Formula; Symmetry; Case; Method; Result
trizinc divanadate; R-3m; -2% biaxial strain parallel to (0001); PBEsol+DMFT; "largest lasting moment of a d shell in the paramagnet 0.000 μB; largest instantaneous moment of a d shell 1.480 μB"
VSn3Se8; P-3m1; -2.25% biaxial strain parallel to (0001); PBEsol+DMFT; "largest lasting moment of a d shell in the paramagnet 1.249 μB; largest instantaneous moment of a d shell 2.085 μB; mass enhancement of the quasiparticles 1.928"